First-principles data

Bi2SeTe2, two-dimensional structure, +2% biaxial strain in its plane
functional: DFT (PBE)
E_strain: 5.206 meV atom⁻¹
average in-plane stress (tensile positive): 1.365 N/m